First-principles data

[DFT (r2SCAN)] ScGaO3 in Pnma: net magnetic moment = 0.0 μB per atom